an O vacancy near the interface of amorphous SiO2 on amorphous InGaZnO4 (model 2), 6.6 Å into the amorphous InGaZnO4 from interface 1 / HSE (remark: one site in one model; a metastable level; the glass itself may hold the carrier; this method missed its lab check) / (+1/0) charge transition level above the a-InGaZnO4 VBM 1.98 eV